Computed values

We ran PBEsol on SrPb2V2O8 in R-3m and found that its orientationally averaged effective hole mass (harmonic average) is 1.050 m0.

We ran r2SCAN+rVV10 on a sheet of HgGaTeI in P3m1 (3 layers) and found that its orientationally averaged effective hole mass (harmonic average) is 3.317 m0.

When BeAg2Cl4 in I-42m is calculated with GFN1-xTB (tight binding), the orientationally averaged effective hole mass (harmonic average) is 2.902 m0, the G_Hill is 4.35 GPa, the Hill Young's modulus EH is 12.38 GPa, the C11 is 29.30 GPa, the C12 is 23.88 GPa and the C13 is 25.23 GPa.

When ordered GaP0.8Sb0.2 in I-4 is calculated with LDA, the orientationally averaged effective hole mass (harmonic average) is 0.163 m0.

We ran PBEsol on RbSrCl2Br in P4/mbm (remark: doubtful) and found that its orientationally averaged effective hole mass (harmonic average) is 1.640 m0.

When LaAlGeO5 in C2/c is calculated with PBEsol, the orientationally averaged effective hole mass (harmonic average) is 2.552 m0.

When iridium(III) iodide in C2/m is calculated with rev-vdW-DF2, the orientationally averaged effective hole mass (harmonic average) is 1.361 m0.

We ran r2SCAN+SOC on BeZnTe2 in Cm and found that its orientationally averaged effective hole mass (harmonic average) is 0.265 m0.

When In3Al2PSb4 in Cm is calculated with MS-PBEl, the orientationally averaged effective hole mass (harmonic average) is 0.093 m0.

When InGa2P2Sb in Cm is calculated with vdW-DF, the orientationally averaged effective hole mass (harmonic average) is 0.103 m0.

We ran HSE06 on SrCaZrPbO6 in R3 (remark: doubtful) and found that its orientationally averaged effective hole mass (harmonic average) is 1.526 m0.

When potassium germyl in P21/m is calculated with MVS, the orientationally averaged effective hole mass (harmonic average) is 1.200 m0.

We ran LDA on a sheet of Bi2SSeI2 in Pm (2 layers) and found that its orientationally averaged effective hole mass (harmonic average) is 0.988 m0.

When K2TeBr4I2 in C2/m is calculated with r2SCAN+SOC, the orientationally averaged effective hole mass (harmonic average) is 1.709 m0.

We ran PBEsol on FrNaH2 in P4/nmm and found that its orientationally averaged effective hole mass (harmonic average) is 1.433 m0, its G_Hill is 7.06 GPa, its Hill Young's modulus EH is 18.21 GPa, its C11 is 22.34 GPa and its C12 is 19.80 GPa.

When ZnHfN2 in R-3m is calculated with vdW-DF3-opt1, the orientationally averaged effective hole mass (harmonic average) is 0.497 m0.

We ran LDA+SOC on a sheet of YSiTe3 in P-31m (1 layer) and found that its orientationally averaged effective hole mass (harmonic average) is 0.210 m0.

We ran r²SCAN on BaSr3PBr5 in Imm2 and found that its orientationally averaged effective hole mass (harmonic average) is 0.984 m0.

When ordered BeGe0.5Si0.5As2 in I-4 is calculated with r²SCAN, the orientationally averaged effective hole mass (harmonic average) is 0.219 m0, the G_Hill is 60.70 GPa, the Hill Young's modulus EH is 145.6 GPa, the C11 is 140.5 GPa, the C12 is 50.83 GPa and the C13 is 50.09 GPa.

When Y4Hf3O12 in P-1 is calculated with r²SCAN (remark: doubtful), the orientationally averaged effective hole mass (harmonic average) is 2.001 m0.

We ran MS1 on Sr3In2As4 in C2/m and found that its orientationally averaged effective hole mass (harmonic average) is 0.254 m0.

We ran HSE06 on MgCu2TiS4 in I-4 (remark: doubtful) and found that its orientationally averaged effective hole mass (harmonic average) is 1.239 m0.

When ordered Mg0.6Hg0.4Se in I-4m2 is calculated with r²SCAN, the orientationally averaged effective hole mass (harmonic average) is 0.404 m0.

When SrAs2Se2S2 in P1 is calculated with TM (remark: doubtful), the orientationally averaged effective hole mass (harmonic average) is 1.004 m0.

We ran LDA on a sheet of AgBSe2 in P-1 (2 layers) and found that its orientationally averaged effective hole mass (harmonic average) is 1.546 m0.

When MgSn5Te6 in C2/m is calculated with rSCAN (remark: doubtful: the gap is so narrow that the bands may be inverted), the orientationally averaged effective hole mass (harmonic average) is 0.106 m0.

When a sheet of Sn3ZnO4 in Amm2 (2 layers) is calculated with r²SCAN, the orientationally averaged effective hole mass (harmonic average) is 1.004 m0.

We ran optB88-vdW on a sheet of CaSn2S5 in Pmmn (3 layers) and found that its orientationally averaged effective hole mass (harmonic average) is 0.727 m0.

We ran rVV10 on SrAs2S6 in P-31m (remark: doubtful: the gap is so narrow that the bands may be inverted) and found that its orientationally averaged effective hole mass (harmonic average) is 1.613 m0.

When Ba2CN2I2 in C2/m is calculated with r2SCAN+SOC, the orientationally averaged effective hole mass (harmonic average) is 1.217 m0.

When a sheet of WMoS4 in Pc (2 layers) is calculated with rev-vdW-DF2, the orientationally averaged effective hole mass (harmonic average) is 1.071 m0.

We ran PBEsol on P2-sodium cobalt oxide (remark: doubtful) and found that its orientationally averaged effective hole mass (harmonic average) is 4.421 m0.